Computed values

Within DFT (PBEsol), the alternating A- and B-type close-packed steps on the (0001) surface of ruthenium (space group P63/mmc) (unreconstructed, one layer high, from the vicinal (01-19) surface with terraces 10.5 Å wide, mean of two alternating steps) (remark: the same calculation in r2SCAN+rVV10 missed its lab check) is found to have an E_step per period along the step of 617 meV and an E_step per unit length of 229.8 meV/Å.
Within r²SCAN with a full core hole, an O atom (of a hydroxyl; neighbours Ga at 1.84 Å (which has 4 O), In at 2.12 Å (5 O); H at 1.042 Å; 1.04 Å from the defect) at interstitial H (charge +1; as a hydroxyl; nearest metals Ga at 2.3 Å, In at 2.7 Å, In at 2.8 Å, Ga at 2.8 Å and In at 3.0 Å) in amorphous InGaZnO4 (a-InGaZnO4) (remark: such values missed their lab check; a learned potential made the glass) is found to have a ΔE_onset (O K-edge XAS, relative to the same atom without the defect) of 1.64 eV and an O K-edge XANES centroid shift (same atom, with defect minus without) of 0.97 eV.
Within DD-r²SCAN, Ir on Si's site in alpha-quartz SiO2 (space group P3221) (net spin 1 μB at charge +2 and 0 μB at charge +1) (remark: the carrier changes its orbital on the way; such barriers missed their lab check, and real ones can be far lower) is found to have a hole capture barrier from Marcus theory (initial charge state +1) of 0.00 eV.
Within r²SCAN+rVV10, the etch step *Hf + *OH + HCl(g) → *Hf-Cl + H2O(g) (HCl turning OH into H2O) on hydroxylated monoclinic HfO2(-111) with 2.3×10¹⁴ terminal and 2.3×10¹⁴ bridging OH/cm² (1.31 nm² cell) (remark: not checked against measurements; a barrierless path may exist; a lower path may exist) is found to have an activation energy from the adsorbed state of 0.05 eV and an energy of the transition state relative to the isolated reactants of -0.56 eV.